barium tantalum vanadium oxide (Ba3TaVO8) (R3m) by DFT-r2SCAN => atomic volume 16.7 Å³ per atom
strontium lanthanum titanium oxide (SrLaTiO4) (Cmcm) by DFT-r2SCAN => atomic volume 13.8 Å³ per atom
Pd2BrCl3 (P1) by r²SCAN+rVV10 => atomic volume 23.9 Å³ per atom
MnHfN2 (P2/c) by DFT-r2SCAN => atomic volume 11.5 Å³ per atom
Cs-Rb-K-Au compound CsRb2KAu4 (P4/mmm) by DFT-PBE => atomic volume 45.6 Å³ per atom
yttrium rhodium hydride (YRh2H6) (C2/m) by DFT-r2SCAN => atomic volume 9.0 Å³ per atom
Li2MnP (P4/nmm) by DFT-r2SCAN => atomic volume 17.8 Å³ per atom
WRu (P4/mmm) by DFT-r2SCAN => atomic volume 15.0 Å³ per atom